Simulation summary

Formula, System, Theory, Remark, Result
amorphous SiO2 with 4.1 OH/nm², "reaction O-H* + O-WCl5* → (O)2WCl4* + HCl (later ligand exchange; following O-H* + WCl6 → O-WCl5* + HCl; the grafted W is bonded to one O of the surface), cell cross-section 1.45 nm² parallel to the surface", HSE06-D3(BJ)//r2SCAN+rVV10, not checked against measurements; may be largely strain; one patch of a glass that a learned potential made, "overall reaction energy, products separated 0.83 eV; ΔEr to the adsorbed product state, prior to desorption 0.53 eV; E_des of the gaseous product 0.29 eV"
bridged organosilica glass (SiCOH) with 25% CH2 and 75% O bridges (simulated as Si32C16O48H32), "reaction Si-O + H2S → Si-SH + H-O of one molecule with one Si-O bond, lowest-lying among such bonds considered", r2SCAN on r2SCAN+rVV10 geometries, the same calculation in r2SCAN+rVV10 missed its lab check on reaction energies; the glass is a bond-switching model, ΔEr with respect to the isolated gas molecule and the empty glass host (exothermic if < 0) 0.61 eV
dissociation of adsorbed AlH3F into adsorbed AlH2F and H on the Al/Ru-terminated RuAl(110) surface, -, rev-vdW-DF2, this method puts whole depositions too far uphill, reaction energy with each species adsorbed separately -0.95 eV
Rh(CH2CHCH)(CO)2* dissociation into Rh(CO)2* and CH2CHCH* on Rh(100), -, optB88-vdW//rev-vdW-DF2, this method puts whole depositions too far uphill, reaction energy with each species adsorbed separately -0.24 eV
"dimerized silicon (100)-(2×1) whose dimers each carry one hydrogen atom and one OH group, the latter always on the same side of the row", "reaction O-H* + O-SiH3* → (O)2SiH2* + H2 (later ligand exchange; following O-H* + SiH3(NiPr2) → O-SiH3* + HNiPr2; the grafted Si is bonded to one O of the surface), calculated in a cell of 1.18 square nanometers", HSE06-D3(BJ)//r2SCAN+rVV10 with a ωB97M-V cluster correction, not checked against measurements; may be largely strain, "energy of reaction including desorption of the gaseous product -0.57 eV; energy change to the adsorbed products, before desorption -0.63 eV; desorption energy E_des of the gaseous product 0.05 eV"
non-crystalline GeS2, "reaction S-S + HBr → S-Br + H-S of one molecule with one S-S bond, single bond picked as typical, 2.06 Å, attacked S with S/Ge neighbour counts 1/1, leaving S with S/Ge counts 1/1, angle 102° to the bond", PBE0-D3(BJ) on r2SCAN+rVV10 geometries, the same calculation in r2SCAN+rVV10 missed its lab check on reaction energies; a learned potential made the glass, ΔEr with respect to the isolated gas molecule and the empty glass host (exothermic if < 0) 0.29 eV
hydrogenated amorphous silicon carbide (SiC:H) with 42% H (modelled as Si40C44H60), "reaction Si-CH3 + H2S → Si-SH + CH4 of one molecule with one Si-CH3 bond, at one 1.85 Å bond picked for a low transition state, with the attacked Si bonded to 4 C, and the leaving C to 3 H and 1 Si at angles of 105°, 111° and 116° to the bond", PBE0-D3(BJ) on r2SCAN+rVV10 geometries, the same calculation in r2SCAN+rVV10 missed its lab check on reaction energies; the glass is a bond-switching model, overall reaction energy from the separated molecule and glass to the reacted glass and gaseous by-product (negative if exothermic) -0.79 eV
hydroxylated (0001) surface of hexagonal La2O3 with 10.0 OH groups per nm², "reaction O-H* + O-Ta(NtBu)(NEt2)2* → (O)2Ta(NtBu)(NEt2)* + HNEt2 (later ligand exchange; following O-H* + Ta(NtBu)(NEt2)3 → O-Ta(NtBu)(NEt2)2* + HNEt2; the grafted Ta is bonded to one O and one OH of the surface), cell cross-section 1.20 nm² parallel to the surface", HSE06-D3(BJ)//r2SCAN+rVV10, not checked against measurements, "reaction energy including product desorption, at the best site found 0.32 eV"
"fluorinated α-Al2O3(0001), with 10.2 F per nm²", "ligand transfer F* + AlCl(CH3)2 → CH3* + AlFCl(CH3), which hands CH3 to a top Al atom (originally bonded to 2 O and 2 F; already with 1 CH3 in place of as many F), 1.37 nm² cell", RPBE//r2SCAN+rVV10, not checked against measurements; the ligand ends on another atom; the starting surface has a lower form, energy of the separated products relative to the separated reactants -0.18 eV; desorption energy (E_des) of the gas-phase product -1.20 eV
"dissociation of adsorbed Al(CH3CH(CH2)CH3)2(Cp) into Al(CH3CH(CH2)CH3)2 and Cp, both adsorbed, on Al-terminated NiAl(100)", -, r2SCAN+rVV10//rev-vdW-DF2, "this method puts whole depositions too far uphill; a bond is so stretched that an adsorbate may be little more than its pieces; an adsorbate's ring lies on the surface, and has nearly left its metal", reaction energy with each species adsorbed separately -0.77 eV
the reaction H2* → 2 H* on Mo(110) precovered with 1.7 PhMe per nm², 1.75 nm² cell, optB88-vdW//rev-vdW-DF2, not checked against measurements; the search may have missed a lower arrangement of the layer, reaction energy with each species adsorbed separately -1.06 eV
surface reaction SiH2Cl2* → SiH2Cl* + Cl* over Si-terminated CoSi2(111) with a preadsorbed ethylcyclopentadienyl density of 3.4 per nm², 1.49 nm² of surface per periodic cell, r2SCAN+rVV10//rev-vdW-DF2, not checked against measurements; the layer rearranges into a lower form than its reference; the layer has a lower arrangement that the search missed, reaction energy with each species adsorbed separately 0.31 eV